r2SCAN+rVV10 predicts that the band of the torsion of OH bonded to Si (mixed with the Si-O stretch of OH bonded to Hf and Si; bend of OH bonded to Hf; one mode per cell) at the reacting site before the step O-HfCl2(OH)* + H2O → O-HfCl(OH)2* + HCl (earlier: HfCl4 binds at O-H and loses Cl as HCl, then H2O replaces the grafted group's Cl with OH, releasing HCl) on α-cristobalite SiO2(101) with 4.9 single silanols per nm² (1.6 nm² cell) (remark: such values missed their lab check in r2SCAN+rVV10) has a harmonic frequency ω of 814 cm-1.

r2SCAN molecular dynamics predicts that the recoil ejection of HfCl4 from the surface of HCl-dosed clean amorphous HfO2, 7.5 HCl/nm² (HfCl4 kicked as a unit along the outward surface normal, shared ligands included, bound by 2 Hf-Cl and 2 Cl-Hf bonds, Hf 2.09 Å below the topmost atom, 1.19 nm² supercell, T = 0 K, one 4.046 eV recoil trajectory) (remark: may be off, as the trajectory didn't conserve energy well; a learned potential made the glass) has a normal kinetic energy of HfCl4 at 34.3 fs of 3.09 eV, a normal kinetic energy of HfCl4 at 74.8 fs of 2.03 eV, a normal kinetic energy of HfCl4 at 125.8 fs of 1.29 eV, a normal kinetic energy of HfCl4 at 188.8 fs of 0.81 eV, a normal kinetic energy of HfCl4 at 272.8 fs of 0.38 eV and a normal kinetic energy of HfCl4 at 397.3 fs of 0.29 eV.

harmonic transition-state theory on RPBE//rev-vdW-DF2 predicts that CH3CH2I(ads) → CH2CH2I(ads) + H(ads) on Mo(110) at an I precoverage of 5.3 nm⁻² (surface cell area 1.12 nm²) (remark: the layer rearranges into a higher form than its reference, and a lower one may exist; the barrier may be too high, as the path starts above the reactants' lowest state; the saddle is mainly another motion than the bond's breaking; further bonds break past the saddle) has a base-10 logarithm of the per-site reverse rate constant in s⁻¹ at 300 °C and unit coverages of 11.4.